First-principles data

Q: What does r2SCAN+rVV10 give for the band of the O-H stretch of weakly hydrogen-bonded OH bonded to Si (the lower in wavenumber of 2 such; one mode per cell) at the reacting site after the step O-H* + MoCl5 → O-MoCl4* + HCl on alpha-cristobalite SiO2 (101) surface carrying 4.9 × 10¹⁴ single silanols/cm² (cell covering 1.6 square nanometres) (remark: such values missed their lab check in r2SCAN+rVV10; the product may have lower forms; rough for a hydrogen-bonded group)?
A: The anharmonic frequency (Morse estimate) is 3463 cm⁻¹.